DFT results

compound; symmetry; functional; energy of mixing from ScNiGa and ScNiSi in the Imma structure [meV/atom]
monoclinic Sc2Ni2GaSi; C2/m, no. 12; PET-OMat-S (machine-learned potential); 9.910